DFT results

Compound & System & Theory & Remark & Result \\
\hline
cobalt at the (10-12)[1-210] symmetric tilt grain boundary in hcp ruthenium & most stable site, one solute atom per 0.69 nm² & r²SCAN & - & shortest Co-Ru distance from the solute 2.50 Å; Bader charge of the Co solute 0.17 e; Hirshfeld magnetic moment of the Co solute 1.54 μB; Voronoi volume of the Co solute 12.5 Å³ \\
Co substituting for Al at the Σ3 (112)[1-10] symmetric tilt grain boundary in RuAl with the CsCl structure & most stable site, one solute atom per 0.87 nm² & r²SCAN & the host has moments that may be an artifact & shortest Co-Ru distance from the solute 2.49 Å; shortest Co-Al distance from the solute 2.99 Å; Bader charge of the Co solute 0.24 e; Hirshfeld magnetic moment of the Co solute 1.87 μB; Voronoi volume of the Co solute 13.3 Å³ \\